- P-3m1 HfS2(0001) on Pna21 MgSiN2(100): r²SCAN+rVV10 work of separation 0.596 J/m², shortest distance across 1.97 Å, interface dipole 0.928 eV
- double-layer Nb2SiTe4: r²SCAN+rVV10 (remark: this method failed a lab check: work of separation) work of separation 0.320 J/m²
- NiTe2(0001) [P-3m1] on SrPd5(10-10) [P6/mmm]: r²SCAN+rVV10 work of separation 2.15 J/m², shortest distance across 2.56 Å, contact potential -0.648 eV
- LiBr(100) [Fm-3m] on MnSe(100) [Fm-3m]: r²SCAN+rVV10 with HSE06 band edges valence offset (film less substrate) -2.66 eV, conduction offset (film less substrate) 1.28 eV
- BeTe(110) with a Dy overlayer: r2SCAN interface energy -2.04 J/m²
- Rh/a-HfO2: r2SCAN (remark: a learned potential made the glass) work function of the parted electrode 4.76 eV, unrelaxed work of separation 1.80 J/m²
- GeO2(100) [P42/mnm] on GaN(100) [F-43m]: r²SCAN+rVV10 with HSE06 band edges valence offset (film less substrate) -1.33 eV, conduction offset (film less substrate) -0.589 eV
- Ru(0001)/CuAlO2(01−12) interface: r²SCAN+rVV10 with HSE06 band edges electron barrier 1.73 eV
- NbN(10-10) [P-6m2] on Au(100) [Fm-3m]: r²SCAN+rVV10 work of separation 1.75 J/m², shortest distance across 2.23 Å, contact potential 0.531 eV
- Pnma NiSi(001) on Fm-3m CaF2(111): r²SCAN+rVV10 with HSE06 band edges (remark: this method failed a lab check: a barrier's change between two metals on one substrate) electron barrier 2.82 eV, hole barrier 6.68 eV
- BiGaO3(001) [Pcca] on Bi2GeTe4(0001) [R-3m]: r²SCAN+rVV10 with HSE06 band edges valence offset (film less substrate) -1.79 eV, conduction offset (film less substrate) 0.804 eV
- HfN(100) [Fm-3m] on Pt2Si(112) [I4/mmm]: r²SCAN+rVV10 work of separation 2.92 J/m², shortest distance across 2.71 Å, contact potential -3.17 eV
- Al(110) [Fm-3m] on CdF2(110) [Fm-3m], coincidence cell 3: r²SCAN+rVV10 shortest distance across 1.84 Å, interface dipole 0.267 eV
- Ag(110) [Fm-3m]/GeO2(110) [P42/mnm] stack, coincidence cell 2: r²SCAN+rVV10 with HSE06 band edges (remark: this method failed a lab check: a barrier's change between two metals on one substrate) electron barrier 0.123 eV, hole barrier 3.63 eV
- strontium hexagallate magnetoplumbite: HSE06 computed least direct gap 3.99 eV, computed band gap with spin-orbit coupling 3.99 eV
- Sr(10-11) [P63/mmc] on CoGe2(110) [Cmce]: r²SCAN+rVV10 work of separation 2.15 J/m², shortest distance across 2.99 Å, contact potential -2.12 eV
- Imm2 Cu2SnTe3(010) on Fm-3m NaCl(100): r²SCAN+rVV10 with HSE06 band edges (remark: this method failed a lab check: a barrier's change between two metals on one substrate) electron barrier 3.64 eV, hole barrier 3.04 eV
- Gd5Si3 on Si(111): r2SCAN interface energy 0.133 J/m²
- interface between a-Ba0.5Ti0.5O0.91N0.39 and 4H-SiC: r²SCAN with hybrid band edges (remark: a learned potential made the glass; this method failed a lab check: barrier for electrons) electron barrier 0.349 eV
- SiGe(110) with a TiSi overlayer: r2SCAN interface energy 1.53 J/m²
- BiGaGe7O18 (P-1): HSE06 computed band gap with spin-orbit coupling 2.47 eV
- SrZrO3(001) [Pnma] on LaYO3(100) [Pnma]: r²SCAN+rVV10 with HSE06 band edges valence offset (film less substrate) -0.504 eV, conduction offset (film less substrate) -1.56 eV
- NaCuS (P63/mmc): r2SCAN strain at the best match to Si(111) that keeps its symmetry 1.2 %, smallest cell that fits Si(111) within 2% 13 Å², strain at the best simple match to Si(111) that keeps its symmetry 1.2 %, strain at the best simple match to Si(111) 1.2 %
- Fm-3m CaS(100) on C2/m In2Ge2O7(110): r²SCAN+rVV10 with HSE06 band edges valence offset (film less substrate) 2.12 eV, conduction offset (film less substrate) 1.63 eV
- CaO(100) [Fm-3m] on BaTe(100) [Fm-3m]: r²SCAN+rVV10 work of separation 0.474 J/m², shortest distance across 2.91 Å, interface dipole -0.975 eV
- NbB2 on BeTe(001): r²SCAN with HSE06 band edges (remark: this method failed a lab check: a barrier's change between two contacts on one III–V crystal; this method failed a lab check: a barrier's change between two nitrides or other such compounds on Si or Ge) electron barrier 1.82 eV, hole barrier 0.587 eV
- InAlAs (In content 50%)/InAlAs (In content 18.75%) heterojunction on a (001) In0.625Al0.375As substrate: HSE06 with spin–orbit coupling electron barrier from the first layer into the second 0.276 eV, hole barrier from the first layer into the second 0.0553 eV, computed first layer's gap 1.35 eV, computed second layer's gap 1.68 eV
- Ni3Sn4(100) [C2/m] on InGaO3(10-12) [P63/mmc]: r²SCAN+rVV10 (remark: this method failed a lab check: work of separation) work of separation 1.81 J/m²
- HfMoB2 (Amm2), partner: Cu(111), face: (0 0 1): r²SCAN+rVV10 work of adhesion to Cu(111) by r2SCAN+rVV10 3.70 J/m², wetting ratio with Cu(111) by r2SCAN+rVV10 0.99
- Fm-3m YSb(100) on F-43m BAs(110): r²SCAN+rVV10 (remark: this method failed a lab check: work of separation) work of separation 0.711 J/m²
- ScAl3(100) [Pm-3m] on MgO(100) [Fm-3m]: r²SCAN+rVV10 (remark: this method failed a lab check: work of separation) work of separation 1.05 J/m²
- Na4TeO5 (P-1), partner: Ag(001): r²SCAN+rVV10 work of adhesion to Ag(001) by r2SCAN+rVV10 0.57 J/m², wetting ratio with Ag(001) by r2SCAN+rVV10 0.22, energy of the interface with Ag(001) by r2SCAN+rVV10 1.53 J/m²